DFT results

r²SCAN+rVV10 gives a single Ir adatom on Ir(111) with 25% of the surface-layer atoms replaced by Ga (remark: the added element's arrangement is assumed) an exchange-reaction energy with a surface atom of -2.005 eV.
r²SCAN+rVV10 gives an isolated Cu adatom on a monolayer of Zn grown pseudomorphically on Cu(100) (remark: the added element's arrangement is assumed) an exchange-reaction energy with a surface atom of -0.243 eV.
r²SCAN+rVV10 predicts that a single Co adatom on one layer of pseudomorphic Cu on Mo(110) (remark: the adatom is metastable, as it's lower once it enters or rearranges the surface; it's partly embedded in the top layer; the added element's arrangement is assumed) has an exchange-reaction energy with a surface atom of -0.301 eV.
RPBE gives a single Co adatom on Co(0001) with 25% of the surface-layer atoms replaced by Ag (remark: the added element's arrangement is assumed) an exchange-reaction energy with a surface atom of -1.214 eV.
r²SCAN+rVV10 predicts that a ruthenium adatom on gold (100) (remark: the adatom is metastable, as it's lower once it enters or rearranges the surface) has an exchange-reaction energy with a surface atom of -0.462 eV.
DFT-PBEsol gives a molybdenum adatom on zirconium (0001) (remark: functionals disagree on its spin) an exchange-reaction energy with a surface atom of -1.209 eV.
r²SCAN+rVV10 gives a single Mo adatom on W(110) with Ge in a quarter of its top layer (remark: the adatom is metastable, as it's lower once it enters or rearranges the surface; the added element's arrangement is assumed) an exchange-reaction energy with a surface atom of -2.040 eV.